Calculated properties

## NiPt6Sn (P4/mmm)
DFT (r2SCAN) results
states at Fermi level with spin-orbit coupling: 0.83 per eV per atom

## F1 Ga1 O6 P2 (C2/c)
DFT (r2SCAN) results
electron mass (at 29° from [101]): 0.53 m_e
electron mass (at 21° from [10−1]): 0.60 m_e
electron mass (along b): 0.68 m_e

## Ag1 Sb2 Te3 (Immm)
r2SCAN+rVV10 results
states at Fermi level with spin-orbit coupling: 0.39 per eV per atom

## K4 O4 Ru1 (I4/m)
DFT (r2SCAN) results
bulk over shear modulus: 2.15
longitudinal sound speed: 4.14 km/s
transverse sound speed: 2.22 km/s
mean sound speed: 2.48 km/s
Debye temperature: 281 K
minimum lattice thermal conductivity: 0.69 W/(m K)

## Bi1 Mg1 Pd6 (P4/mmm)
DFT (r2SCAN) results
interband ε2 (3 eV): 12
interband ε2 (5 eV): 5.6

## B1 Rh5 Si2 (Pbam)
DFT (r2SCAN) results
mean Bader basin volume (Rh): 14.8 Å³
mean Bader basin volume (Si): 9.6 Å³
mean Bader basin volume (B): 6.8 Å³

## B4 Fe5 La2 (C2/m)
DFT (r2SCAN) results
site moments (La): -0.20 μB

## Cr1 Rh1 Ti1 Zn1 (F-43m)
DFT (r2SCAN) results
states at the Fermi level per eV per atom of its element (Ti 3d): 0.073
states at the Fermi level per eV per atom of its element (Cr 3d): 0.067
states at the Fermi level per eV per atom of its element (Rh 4d): 0.045
states at the Fermi level per eV per atom of its element (Zn 3d): 0.001

## ThCr2Si2-type PuCo2Si2
DFT (r2SCAN) results
interband ε2 (3 eV): 10
interband ε2 (5 eV): 7.5

## Cu1 Na1 S1 Te2 Zr1 (C2/m)
DFT (r2SCAN) results
volume: 24.5 Å³/atom

## Ru1 Zr2 (Cmcm)
DFT (r2SCAN) results
permittivity at 633 nm (ε1): 0.16
permittivity at 633 nm (ε2): 29

## Cd1 H10 N4 O8 S2 (P-1)
r2SCAN+rVV10 results
bulk over shear modulus: 2.42
longitudinal sound speed: 4.85 km/s
transverse sound speed: 2.50 km/s
mean sound speed: 2.80 km/s
Debye temperature: 402 K
minimum lattice thermal conductivity: 1.3 W/(m K)

## Ag1 Pd2 Zr2 (P4/mbm)
DFT (r2SCAN) results
reflectance (450 nm): 47 %
reflectance (550 nm): 50 %
reflectance (633 nm): 48 %
reflectance (650 nm): 48 %

## Ag1 Sc2 Zn3 (Fmmm)
DFT (r2SCAN) results
permittivity at 633 nm (ε1): -7.9
permittivity at 633 nm (ε2): 12

## La4Pt2O (I4/mmm)
DFT (r2SCAN) results
resistivity times mean free path along worst axis: 58.4 ×10⁻¹⁶ Ω m²

## B1 C1 Ni1 Zr1 (P4/nmm)
DFT (r2SCAN) results
electrons per atom (filled shells, C 2p): 3.3
band centre from the Fermi level (filled shells, C 2p): -4.18 eV

## C1 Ge1 Ta1 Ti1 (P63mc)
DFT (r2SCAN) results
absorption of a small sphere in water (400 to 700 nm): 15 μm²/μm³
absorption of a small sphere in water (700 to 1350 nm): 5.8 μm²/μm³

## LuIr3B2 (P6/mmm)
DFT (r2SCAN) results
unscreened plasma energy of free electrons: 4.38 eV
least unscreened plasma energy over polarisations: 3.31 eV
lowest plasmon: 22.81 eV
sunlight absorbed by an opaque piece: 44 %
daylight through a 10 nm film: 23 %
width of hyperbolic range: 0.00 eV

## Nb6PtAl (Pm-3)
DFT (r2SCAN) results
mean Bader basin volume (Nb): 16.7 Å³
mean Bader basin volume (Pt): 23.2 Å³
mean Bader basin volume (Al): 15.2 Å³

## Cr1 F6 Nb1 (P-1)
r2SCAN+U results
net moment: 0.00 μB/atom

## BaCa2Al2Ge2 (Immm)
DFT (r2SCAN) results
field gradient Vzz (Ba): -6.90 ×10²¹ V/m²
field gradient's asymmetry (Ba): 0.21
quadrupole coupling size (Ba): 39.4 MHz
highest NQR line (Ba): 19.8 MHz
field gradient Vzz (Ca): -1.02 ×10²¹ V/m²
field gradient's asymmetry (Ca): 0.45

## In8 Sn2 Zn1 (C2/m)
DFT (r2SCAN) results
width of hyperbolic range: 0.00 eV
mean interband ε2 from 800 to 2500 nm: 68

## Ti4VPd (C2/m)
DFT (r2SCAN) results
mean Bader charge (Ti): 0.56 e
mean Bader charge (V): -0.49 e
mean Bader charge (Pd): -1.75 e

## O16 Pu3 Sr1 V4 (P-4m2)
r2SCAN+U results
magnetisation: 0.47 T
spin polarisation at Fermi level: 100 %

## H6 Mn1 Rb1 Zn1 (P-6m2)
DFT (r2SCAN) results
energy above hull: 57 meV/atom
cohesive energy: 2.25 eV/atom
density: 3.38 g/cm³

## BaYCuS3 (P21/m)
DFT (r2SCAN) results
electrons per atom (filled shells, Ba 5p): 6.0
band centre from the valence band top (filled shells, Ba 5p): -13.16 eV
electrons per atom (filled shells, Y 4d): 1.8
electrons per atom (filled shells, Cu 3d): 9.7
band centre from the valence band top (filled shells, Cu 3d): -1.94 eV
electrons per atom (filled shells, S 3p): 5.0

## S8 Sb3 Ti1 Tl3 (R-3m)
hybrid DFT (HSE06) results
theoretical least direct gap: 0.91 eV
theoretical band gap with spin-orbit coupling: 0.53 eV
theoretical least direct gap with spin-orbit coupling: 0.76 eV

## Ag7 Ba1 Pd5 (Imm2)
DFT (r2SCAN) results
theoretical band gap: 0.00 eV

## F1 I1 Rb2 (P4/nmm)
r2SCAN+rVV10 results
electrons per atom (filled shells, Rb 4p): 6.0
band centre from the valence band top (filled shells, Rb 4p): -8.72 eV
electrons per atom (filled shells, I 5p): 5.7
band centre from the valence band top (filled shells, I 5p): -0.29 eV
electrons per atom (filled shells, F 2p): 5.9
band centre from the valence band top (filled shells, F 2p): -1.24 eV

## Cu1 O3 Se1 (C2/m)
r2SCAN+rVV10 results
energy of formation: -0.80 eV/atom
experiment: Cu1 O3 Se1 (phase not stated): formation enthalpy = -386.9 kJ/mol (single crystal, 298.15 K, solution calorimetry)

## Ca2Ga2Al (C2/m)
DFT (r2SCAN) results
width of hyperbolic range: 0.00 eV
mean interband ε2 from 800 to 2500 nm: 24

## Ga1 Pd8 Sn2 (Immm)
DFT (r2SCAN) results
energy of formation: -0.48 eV/atom